DFT results

A (010) slab of Ti$_2$Mo$_2$CN (Imm2) (film thickness 6.3 Å) was studied in DFT (LDA), where its DOS within ~0.2 eV of E$_F$ equals 0.960 states/eV per atom.
An isolated sheet of 4Ha-tantalum diselenide (number of layers: 3) was studied in r²SCAN+rVV10, where its DOS within ~0.2 eV of E$_F$ equals 0.771 states/eV per atom.